r2SCAN+SOC predicts that A15 Cr3Rh (Pm-3n) (-0.5% biaxial strain in the (001) plane) has a volume per atom of 12.0 Å³ per atom.